Calculated properties

Within r2SCAN meta-GGA, NaIO2F2 (space group Cmcm) is found to have a position of the strongest infrared absorption band of 808 1/cm, an integrated intensity of the strongest infrared absorption band of 682 km/mol, a total infrared absorption intensity of 1979 km/mol and a largest ω<sub>LO</sub> among the polar modes of 884 1/cm.
Within r2SCAN+U, CrMoO<sub>3</sub> (space group No. 148) (at T = 300 K) is found to have an a-axis κ<sub>ph</sub> within one 100 nm crystallite of 14 W/(m K), a b-axis κ<sub>ph</sub> within one 100 nm crystallite of 14 W/(m K) and a c-axis lattice thermal conductivity of a single 100 nm grain of 16 W/(m K).
AgAlGeS4 (space group I-4) was studied in r2SCAN meta-GGA, where its mean atomic volume equals 22.7 Å3/atom.
Ag<sub>2</sub>S<sub>4</sub>SnZn (space group No. 82) was studied in r2SCAN meta-GGA, where its formation energy from the elements equals -0.50 eV per atom.